Co3ZnSi5 (P3m1), (11-20) surface plane, d_slab = 3.8 Å | PBE | mean distance to the closest neighbouring atom: 2.282 angstrom | geometric slab thickness excluding atomic radii: 2.097 angstrom | minimum distance between any two atoms: 2.221 angstrom
ZrTiSi4 (P21/m), (010) surface plane, d_slab = 7.3 Å | PBE | mean distance to the closest neighbouring atom: 2.490 angstrom | geometric slab thickness excluding atomic radii: 5.665 angstrom | minimum distance between any two atoms: 2.381 angstrom
TaSnS2Se2 (Pm), freestanding sheet, 2 layers thick | PBE+D3(BJ) | mean distance to the closest neighbouring atom: 2.529 angstrom | vertical distance between the top and bottom atoms: 8.990 angstrom | average interlayer spacing: 5.841 angstrom
fcc Cu, (110) surface plane, d_slab = 3.8 Å | PBEsol | mean distance to the closest neighbouring atom: 2.436 angstrom | geometric slab thickness excluding atomic radii: 2.404 angstrom | minimum distance between any two atoms: 2.404 angstrom
Pd2TeSe3 (P21), freestanding sheet, 2 layers thick | rev-vdW-DF2 | mean distance to the closest neighbouring atom: 2.485 angstrom | vertical distance between the top and bottom atoms: 5.628 angstrom | average interlayer spacing: 3.802 angstrom
NbRuSb half-Heusler, (110) surface plane, d_slab = 6.6 Å | r2SCAN | mean distance to the closest neighbouring atom: 2.582 angstrom | geometric slab thickness excluding atomic radii: 4.691 angstrom | minimum distance between any two atoms: 2.499 angstrom
ThBiSe (P4/nmm), (001) surface plane, d_slab = 8.7 Å | r2SCAN | mean distance to the closest neighbouring atom: 3.172 angstrom | geometric slab thickness excluding atomic radii: 6.644 angstrom | minimum distance between any two atoms: 3.103 angstrom
Fe2CoNi (Pmmm), (110) surface plane, d_slab = 4.1 Å | PBE | mean distance to the closest neighbouring atom: 2.358 angstrom | geometric slab thickness excluding atomic radii: 2.201 angstrom | minimum distance between any two atoms: 2.343 angstrom
K4NaCl5 (I4/m), (001) surface plane, d_slab = 9.2 Å | PBEsol | mean distance to the closest neighbouring atom: 2.956 angstrom | geometric slab thickness excluding atomic radii: 6.184 angstrom | minimum distance between any two atoms: 2.838 angstrom
Nb3N5 (Cmcm), (001) surface, 10.3 Å film | PBE | mean distance to the closest neighbouring atom: 1.946 angstrom | geometric slab thickness excluding atomic radii: 9.150 angstrom | minimum distance between any two atoms: 1.846 angstrom
TiCrSb2, (10-10)-oriented slab, ≈14 Å thick, Sb → As substitution at the outermost Sb sites | PBEsol | mean distance to the closest neighbouring atom: 2.644 angstrom | vertical distance between the top and bottom atoms: 12.10 angstrom | first-neighbor distance from a substitutional site to the film's host atoms: 2.533 angstrom
InGa4AlN6 (Cm), (010) surface plane, d_slab = 4.9 Å | r2SCAN | mean distance to the closest neighbouring atom: 1.874 angstrom | geometric slab thickness excluding atomic radii: 3.598 angstrom | minimum distance between any two atoms: 1.834 angstrom